Simulation summary

| Compound | Symmetry | Case | Functional | Remark | Maximum local spin moment [μB] | experiment |
|---|---|---|---|---|---|---|
| Y₂Co₂Al₂O₉ | Pbam | - | PBE+U | - | 2.920 | - |
| BaMnC₂O₆ | R3̄c | - | PBE+U | - | 4.650 | - |
| Rb₂MnCu₃F₁₀ | P1̄ | - | DFT (r2SCAN) | - | 4.490 | - |
| MnS | P63/mmc | - | DFT-LDA | - | 4.235 | MnS (α, Fm-3m): ordered moment = 5 μB (for Mn, 4.2 K) |
| Gd₂Ni₅B₄ | C2/m | - | PBE+U | - | 6.910 | - |
| La₃V₂B₃C₃ | P6₃/m | - | DFT (PBE) | - | 0.530 | - |
| cubic VFeSb | - | cell parameters taken from NbFeSb | MS2 | doubtful | 1.281 | - |
| Cr₂F₃Cl₃ | - | two-dimensional structure, uniaxial strain εyy = +2.4%, y in-plane and ⊥ shortest lattice vector | DFT (PBE) | - | 3.048 | - |
| Li₄CuCoO₄ | P2/m | - | r2SCAN+rVV10 | - | 2.152 | - |
| V₂PBr | Amm2 | - | DFT (r2SCAN) | - | 1.958 | - |
| Mn2NiVO6 | P21/m | - | DFT (r2SCAN) | - | 4.360 | - |
| RbNa2CoO3 | Pmmn | - | PBE+U | - | 2.850 | - |
| V₅Ag₇O₁₂ | C2 | - | PBE+U | - | 1.930 | - |
| HoPtBi | F4̄3m | - | DFT (PBEsol) | - | 3.611 | - |
| LiMn₄Fe₃O₁₂ | Im3̄ | - | PBE+U | - | 4.260 | - |
| CoPtBr₄ | - | two-dimensional structure | hybrid DFT (HSE06) | - | 2.624 | - |